Crystal	Functional	d_TS(N–N) of the breaking bond [Å]	Rigid-slab imaginary frequency at the first-order saddle point, given as a positive number [cm-1]	net charge on the adsorbate at the saddle point (Bader partitioning) [e]	ΔE_ZPE‡ for the forward reaction [eV]
the reaction N2* → 2 N* on Pt(111)	rev-vdW-DF2	1.85	504	-0.90	-0.07